Calculated properties

monoclinic LiPO3 (lithium metaphosphate) in #15 by HSE06 => net moment 0.00 μB per atom